amorphous oxide with a metal composition of In:Ga:Zn = 1:3:6, O atom (neighbours Zn at 2.01 Å (which has 4 O), Ga at 2.06 Å (5 O), Zn at 2.16 Å (5 O), In at 2.21 Å (6 O)), defect-free, quenched sample 4, 1 eV broadening, energy scale calibrated to ZnO's measured peak
functional: LAK with a full core hole on r2SCAN geometries
remark: such values missed their lab check; a learned potential made the glass
onset of the O K-edge absorption (where the cross-section reaches 0.25 Mb): 532.03 eV
centroid of the O K-edge absorption (over 528 to 548 eV): 538.21 eV
peak energy of the O K-edge absorption (1st of 3 peaks): 533.8 eV
peak energy of the O K-edge absorption (2nd of 3 peaks): 536.6 eV
peak energy of the O K-edge absorption (3rd of 3 peaks): 540.1 eV

a-Si:H (10% H, H12Si108 cell), reaction Si-H + H2O → Si-OH + H2 of one molecule with one Si-H bond, at one 1.5 Å bond picked for a low transition state, with the attacked Si bonded to H at 1.50, Si at 2.32, Si at 2.37 and Si at 2.38 Å, and the leaving H to 1 Si, at the transition state
functional: r2SCAN+rVV10
remark: a learned potential made the glass; other bonds change too
Bader charge of the attacked Si: 0.24 e
Bader charge of the leaving H: -0.60 e
Bader charge of the molecule's O: -1.41 e
Bader charge of the transferred H: 0.64 e

amorphous In-Ga-Zn oxide (In:Ga:Zn = 1:2:1), In atom (neighbours O at 2.07, 2.10, 2.19, 2.20 and 2.28 Å; nearest metal Ga at 2.96 Å; 4.21 Å from the defect) at an O vacancy (charge +1; the missing O was bonded to 2 Ga and 1 Zn; nearest metals Ga at 1.9 Å, Zn at 1.9 Å, Ga at 1.9 Å, Ga at 3.1 Å and Ga at 3.3 Å)
functional: DFT-r2SCAN
remark: a learned potential made the glass; the structure isn't a minimum in HSE06; this form is never the stable one in HSE06
net s spin on the atom (in its PAW sphere): 0.001 electrons
net p spin on the atom (in its PAW sphere): 0.000 electrons
net d spin on the atom (in its PAW sphere): 0.000 electrons

trigonal tellurium in P3_121, #152, W_i
functional: DFT-HSE06
remark: a lower state may be missing; a charge may not be stable; a further charge may be stable; this method missed its lab check
highest stable charge: 3 e
lowest stable charge: -2 e

Si(001)-2×1 with adsorbed H on all spectator sites, band of the C-C stretch of CH bonded to C and Si (one mode per cell) at the reacting site after the step C2H2(g) → C2H2* (at the two atoms of one dimer (bare Si and bare Si)), 2.4 nm² cell
functional: DFT-PBEsol
remark: not checked against measurements; the product may have lower forms; rough, from few k-points
infrared intensity (per cell, summed over both in-plane directions): 0.0 km/mol

a free-standing (101) film of 3 cation layers cut from non-polar orthorhombic (Pbcn) HfO2, indexed on a 4.9 × 5.7 × 5.2 Å cell, bare
functional: r2SCAN on r2SCAN+rVV10 geometries
remark: not checked against measurements; the film left that phase as it relaxed, and what it became depends on the search
excess energy per surface area (mean of both faces, relative to the crystal): 1.388 J/m²
energy relative to the bulk monoclinic (P21/c) phase: 1271.0 meV per cation
magnitude of the difference between its faces' vacuum levels: 0.00 eV

low-density amorphous InGaZnO4 (4.75 g/cm³), O atom (bonded to 2 Ga and 1 Zn; 2.92 Å from the defect) at interstitial H (charge -1; as a hydroxyl; nearest metals Ga at 2.4 Å, Zn at 2.6 Å, In at 2.6 Å, Ga at 3.0 Å and Ga at 3.1 Å)
functional: DFT-r2SCAN
remark: not checked against measurements; a learned potential made the glass; metals trap two of the electrons, and in HSE06 such forms are almost never as stable as charge +1; includes a lasting rearrangement of the glass; without the cell's charged background, about 0.2 eV higher per unit of positive charge; with the core hole its sign may differ
initial-state O 1s binding-energy shift (relative to its element's mean in the defect-free film): 0.44 eV
initial-state O 1s binding-energy shift (relative to the same atom without the defect): 0.79 eV

Ni(100) (clean surface)
functional: PBEsol ΔSCF on r2SCAN+rVV10 geometries
remark: its calibration, in a metal, may not carry over
core-level Ni 2p3/2 binding energy (interior line, in the bulk, from the Fermi level, calibrated to one measured line): 852.10 eV

amorphous organosilicate dielectric (SiCOH) averaging 0.33 methyl groups per silicon atom (simulated as Si30C10O55H30), reaction Si-O + HCl → Si-Cl + H-O of one molecule with one Si-O bond, at one 1.63 Å bond picked for a low product, with the attacked Si bonded to 3 O and 1 C, and the leaving O to 2 Si at an angle of 151° to the bond
functional: r2SCAN+rVV10
remark: this method missed its lab check on reaction energies; the glass is a bond-switching model
reaction energy (from the free gas and the empty glass, negative if favourable): -0.39 eV

isolated neutral C–V atom pair, lowest electronic state found
functional: scalar-relativistic r2SCAN
highest occupied orbital energy (0.1 Å apart): -2.32 eV
highest occupied orbital energy (0.125 Å apart): -4.64 eV
highest occupied orbital energy (0.15 Å apart): -4.73 eV
highest occupied orbital energy (0.2 Å apart): -4.83 eV
highest occupied orbital energy (0.25 Å apart): -4.86 eV
highest occupied orbital energy (0.3 Å apart): -4.42 eV

bimolecular surface reaction of MoOCl3 and BH2 adsorbates to MoOCl2 and BH2Cl adsorbates on the (110) face of molybdenum
functional: r2SCAN+rVV10//rev-vdW-DF2
remark: this method puts whole depositions too far uphill
reaction energy (each species adsorbed separately): 0.75 eV

atomic N adsorbed on bare NiAl(110), coverage 1.08 per nm²
functional: vdW-DF2
remark: the same calculation in r2SCAN+rVV10 missed its lab check; a bond of the surface opens
adsorption energy (negative if bound): -5.19 eV
adsorption energy (against half a free N2 molecule): -0.07 eV

bilayer van der Waals heterostructure of MoSe2 on WSe2 with parallel alignment and AbA BcB stacking order, sites lettered from the bottom, anions in capitals, strained to a common lattice
functional: rev-vdW-DF2
remark: not checked against measurements; sensitive to the choice of valence shells
interlayer spacing between the facing atomic planes: 3.167 Å

bare TiN(100) surface versus an amorphous SiO2 surface with 4.1 OH per nm², initial uptake of MoOCl4 after the inhibitor pyridine (100 Pa; a full layer wherever it stays), precursor at 10 Pa
functional: transition-state theory on r2SCAN+rVV10 (no better than guessing on published processes)
remark: this method missed its lab check on sticking probabilities; first steps on ideal surfaces, not a film's selectivity; one patch of a glass that a learned potential made; the slab has a lower form; this approach missed its lab check on selectivity; uptake on TiN(100) may be too high
log10 of the uptake rate on TiN(100) over that on SiO2 (250 °C): 1.2
log10 of the uptake rate on TiN(100) over that on SiO2 (400 °C): 1.8

amorphous In-Zn oxide (In:Zn = 1:3), O atom (bonded to 1 In and 4 Zn; 3.07 Å from the defect) at an O vacancy (charge +2; the missing O was bonded to 3 In and 1 Zn; nearest metals Zn at 1.7 Å, In at 2.6 Å, In at 2.7 Å, In at 2.8 Å and Zn at 3.2 Å)
functional: HSE06 on r2SCAN geometries
remark: such values missed their lab check; a learned potential made the glass; includes a lasting rearrangement of the glass
quadrupole coupling C_Q of ¹⁷O: 1.62 MHz

silica (SiO2) in P3_121, #152, α-quartz structure, in tension along [10-10], other stresses relaxed
functional: DFT-r2SCAN
remark: on a k-mesh that may miss the band edges
calculated band gap (at 25% tensile strain): 4.54 eV
calculated band gap (at 27.5% tensile strain): 4.14 eV
calculated band gap (at 30% tensile strain): 3.73 eV
calculated band gap (at 32.5% tensile strain): 3.31 eV
calculated band gap (at 35% tensile strain): 2.88 eV
calculated band gap (at 37.5% tensile strain): 2.45 eV

bare W(110), surface W atom (bonded to H and 10 W, and to Si of the adsorbate; 0.1 Å above the adsorbate-free surface's top heavy atom; one of 4 alike) beside reacted Si2H6 (split into 2 × SiH3 (on W)), coverage 0.88 per nm²
functional: r2SCAN on r2SCAN+rVV10 geometries
remark: other products may be lower
Bader charge of W (ground state): 0.15 e
Bader charge of W (with the core hole, counting its charge): -0.49 e

SrPd2P2 in I4/mmm, r2SCAN structure
functional: HSE06 + Boltzmann transport with a constant relaxation time
remark: the same calculation in r2SCAN missed its lab check on Hall coefficients for a constant mean free path; the mean Hall coefficient's sign depends on the scattering that is assumed
ordinary weak-field Hall coefficient at 295 K (negative if electron-like) (field along a): -0.411 ×10⁻¹⁰ m³/C
ordinary weak-field Hall coefficient at 295 K (negative if electron-like) (field along c): 0.278 ×10⁻¹⁰ m³/C
ordinary weak-field Hall coefficient at 295 K (negative if electron-like) (averaged over directions): -0.182 ×10⁻¹⁰ m³/C

bare Cu(111) slab, tetrakis(dimethylamido)hafnium adsorbed on a full inhibitor layer of iodoethane (bound by EtI → C2H5* + I*; 2.7 per nm²), 1.48 nm² cell
functional: transition-state theory on r2SCAN+rVV10
remark: not checked against measurements; with estimated vibrations
Arrhenius activation energy of molecular desorption (250 °C): 0.63 eV
log10 of the prefactor of molecular desorption in s⁻¹ (250 °C): 19.1
log10 of the rate constant of molecular desorption in s⁻¹ (150 °C): 11.5
log10 of the rate constant of molecular desorption in s⁻¹ (250 °C): 13.0

h-BN (monolayer, free-standing), defect: B_N
functional: rev-vdW-DF2
remark: such values missed their lab check
transition level above valence band (+1/0): -0.55 eV
transition level relative to the vacuum level (+1/0): -6.53 eV
transition level above valence band (0/-1): 2.97 eV
transition level relative to the vacuum level (0/-1): -3.00 eV

1.85 at.% Ga-substituted Si (Fd-3m, impurity density 9.2×10²⁰ cm⁻³), periodic array of neutral dopants, at the undoped r2SCAN lattice, no spin-orbit coupling
functional: DFT-r2SCAN
remark: the same calculation in HSE06 missed its lab check
optical effective mass (undoped host with as many holes in rigid bands): 0.372 m_e
unscreened plasma energy (undoped host with as many holes in rigid bands): 1.85 eV

an adlayer of CN on Mo/Si-terminated tetragonal MoSi2(110), 1.25 nm² cell
functional: optB88-vdW//rev-vdW-DF2
remark: not checked against measurements; at best metastable in rev-vdW-DF2; a forced packing, past saturation
mean formation energy per adsorbate (16.8 per nm², against CH4(g), NH3(g) and H2(g)): 4.17 eV

HF adsorbed at 0.5 nm⁻² on hydroxylated bixbyite Y2O3(111) bearing 3.1 bridge-bonded OH per nm², 1.94 nm² cell
functional: HSE06//r2SCAN+rVV10
highest occupied level of the slab's upper half (relative to vacuum): -5.90 eV
lowest unoccupied level of the slab's upper half (relative to vacuum): -0.99 eV

bare TiN(100), C atom (bonded to H and 2 C; one of 2 alike) of intact adsorbed CoCp(CO)2, coverage 0.86 per nm²
functional: r2SCAN on r2SCAN+rVV10 geometries
remark: partly dissociated, with a bond stretched by over 18%
Bader charge of C (ground state): 0.01 e
Bader charge of C (with the core hole, counting its charge): -1.25 e
adsorbate's gain of Bader electrons with the core hole (which overstates the charge transfer): 0.66
range of the initial-state C 1s shifts over the like atoms (highest less lowest): 0.32 eV